Simulation summary

When AlVBO4 (Pnma) is calculated with r2SCAN+U, the bulk modulus B is 190 GPa.
We ran r2SCAN+U on LiCuMgCrO4 (Cm) and found that its bulk modulus B is 160 GPa.
We ran r2SCAN meta-GGA on Ag2MgHfO4 (Pnnm) and found that its bulk modulus B is 127 GPa.
When FeIrO3 (P63/mmc) is calculated with r2SCAN meta-GGA, the bulk modulus B is 214 GPa.